HSEsol run on NiRhF6 in P312 finished: maximum spin magnetic moment on a single atom = 1.788 Bohr magnetons
PBEsol run on ScInGaCrO6 in R3 finished: maximum spin magnetic moment on a single atom = 2.488 Bohr magnetons
HSE06 run on Cu3As2O8 in P-1 (remark: not the ground state) finished: maximum spin magnetic moment on a single atom = 0.788 Bohr magnetons
HSE06 run on chromium telluride CrTe2 in Pnnm, orthorhombic, -1% biaxial strain in the (001) plane (remark: not the ground state) finished: maximum spin magnetic moment on a single atom = 3.021 Bohr magnetons